monoclinic Lu$_4$S$_5$O$_3$ (space group Cm, #8) by HSE06 (remark: doubtful: the cell and its end members may not have kept one structure) => energy of mixing from LuO2 and LuS2 in the C2/m structure 80.22 meV/atom
Hf5In2 (space group C2/m) by GGA-PBEsol => density of states within about 0.2 eV of the Fermi level 0.942 states/eV per atom, shear modulus (Hill average) 38.82 GPa, Young's modulus (Hill average) 103.8 GPa, Poisson's ratio (Hill average) 0.338, longitudinal speed of sound in a polycrystal 3.564 km/s, transverse speed of sound in a polycrystal 1.765 km/s
rhombohedral VTe$_2$H (space group R3m, #160), two-dimensional structure, 1 layer by r²SCAN (remark: doubtful: it includes the strain energy of another functional's geometry) => formation energy -0.3 eV/atom
tetragonal LaRhGa$_6$ (space group P4/mmm, #123), neutral Ar$_\text{i}$, 32-atom cell, from the pure elements by GGA-PBEsol => formation energy 5.5 eV
rhombohedral Sr$_2$IrNi (space group R3m, #160), neutral V$_\text{Sr}$ (site 2 of 2), 28-atom cell by r²SCAN+rVV10 => density of states within about 0.4 eV of the Fermi level 0.902 states/eV per atom, spin polarisation near the Fermi level -32.07 %, net spin moment of the cell 3.702 μB, largest spin moment on one atom 0.383 μB
monoclinic HgGa$_2$Se$_2$ (space group C2/m, #12), (010) surface plane, 7.5 Å film by TM => ionization potential 4.5 eV
ScAgSe2 (space group P212121), (001) surface, 13.1 Å film by HISS => computed smallest direct gap 2.229 eV
Fe$_2$NiGa inverse Heusler alloy, (110) surface plane, 6.0 Å film by HSE06 => work function 4.7 eV
hexagonal Sc$_3$Ir$_2$In$_3$ (space group P$\bar{6}$2m, #189), (10$\bar{1}$0) surface plane, 6.4 Å film by GGA-PBEsol => density of states within about 0.2 eV of the Fermi level 0.837 states/eV per atom
K2NiF4-type Ba$_2$ZrO$_4$, P$_\text{O}$ (next to 2 Zr), 1 in 20 by HSEsol (remark: doubtful: the cells may be in different spin or electronic states, so their differences needn't come from the stated change) => computed widest gap near the Fermi level 1.834 eV, computed gap between filled and empty levels 1.242 eV
rhombohedral MgSc$_2$O (space group R3m, #160), (11$\bar{2}$0) surface plane, 8.0 Å film by LDA => work function 3.3 eV
rhombohedral PbTl$_2$OsO$_6$ (space group R$\bar{3}$, #148), Zr$_\text{Tl}$, 1 in 6 by MACE-MPA-0 (machine-learned potential) => substitution energy -6.9 eV
tetragonal La$_2$Au$_4$GaSi$_3$ (space group P$\bar{4}$m2, #115), neutral V$_\text{Au}$ (site 3 of 3), 30-atom cell, from the pure elements by r²SCAN => formation energy 1.8 eV
tetragonal Sc$_5$Pd$_4$Al (space group P4/mmm, #123), (110) surface plane, 9.3 Å film by HSE06 => density of states within about 0.2 eV of the Fermi level 0.462 states/eV per atom
monoclinic CsRbAuP (space group P2$_1$/m, #11), neutral H$_\text{i}$, 32-atom cell, from the pure elements by r²SCAN+D4 (remark: doubtful: it includes the strain energy of another functional's geometry) => formation energy 0.8 eV
hexagonal Au$_5$Cu (space group P$\bar{6}$2m, #189) by HSEsol => density of states within about 0.4 eV of the Fermi level 0.276 states/eV per atom
rhombohedral Nb$_2$Ti$_3$C$_5$ (space group R$\bar{3}$m, #166), neutral V$_\text{C}$ (site 3 of 3), 40-atom cell, from the pure elements by PET-OMat-S (machine-learned potential) => formation energy 0.6 eV
tetragonal ScRu$_2$P$_2$ (space group I4/mmm, #139), (100) surface plane, 7.9 Å film by optB86b-vdW (remark: doubtful: it includes the strain energy of another functional's geometry) => surface energy 2.2 J/m2
tetragonal PtAu (space group P4/nmm, #129), (101) surface plane, 10.6 Å film by GGA-PBEsol => density of states within about 0.2 eV of the Fermi level 0.833 states/eV per atom
monoclinic Ga$_8$Al$_3$ (space group C2/m, #12), (100) surface plane, 8.5 Å film by PET-OMAD-S (machine-learned potential) (remark: doubtful: the cells may differ in a second way, such as a distortion that only some of them made, so their differences needn't come from the stated change) => surface energy 0.6 J/m2
orthorhombic Pd$_4$BiAs$_3$ (space group Imm2, #44), (010) surface plane, 18.0 Å film by HSE06 => computed band gap 0.0 eV
monoclinic Pt$_3$SnSeS$_7$ (space group Cm, #8), Au$_\text{Pt}$ (site 3 of 3), 8.33% Au by GGA-PBEsol => net spin moment of the cell 0.999 μB, largest spin moment on one atom 0.245 μB
Mg2Al2Se5 (space group P-3m1), In substituting for Al, 1 in 8 by LDA (remark: doubtful: it includes the strain energy of another functional's geometry) => substitution energy 0.9 eV
monoclinic TaSe$_3$ (space group P2$_1$/m, #11) by LDA => density of states within about 0.4 eV of the Fermi level 0.205 states/eV per atom
tetragonal Ti$_4$MoRu$_3$ (space group P4/mmm, #123), Nb$_\text{Ti}$ (next to 8 Ru), 1 in 16 by MS-PBEl => density of states within about 0.4 eV of the Fermi level 0.533 states/eV per atom
SrCuNiF6 (space group C2) by HSE06 => magnetic moment 0.3 μB/atom
Pt6Cu3NiAl6 (space group I4mm) by PET-OMat-S (machine-learned potential) => formation energy -0.5 eV/atom
tetragonal Ba$_2$AgZn$_4$Ge$_3$ (space group P$\bar{4}$m2, #115), neutral V$_\text{Zn}$ (site 2 of 3), 40-atom cell by rev-vdW-DF2 => density of states within about 0.4 eV of the Fermi level 0.363 states/eV per atom
cubic TaV$_2$Ru (space group F$\bar{4}$3m, #216), neutral v$_\text{Ta}$, 32-atom cell, from the pure elements by r²SCAN+SOC => formation energy 3.7 eV
rhombohedral In$_3$Se$_4$ (space group R$\bar{3}$m, #166), S$_\text{Se}$ (3-fold site), 1 in 16 by rVV10 => density of states within about 0.4 eV of the Fermi level 0.208 states/eV per atom
hexagonal BaCdOS (space group P6$_3$mc, #186) by r²SCAN => formation energy -1.9 eV/atom
Si5CGe4 (space group I-4), V substituting for Si (next to 1 C), 1 in 15 by WC => net spin moment of the cell 1 μB, largest spin moment on one atom 0.990 μB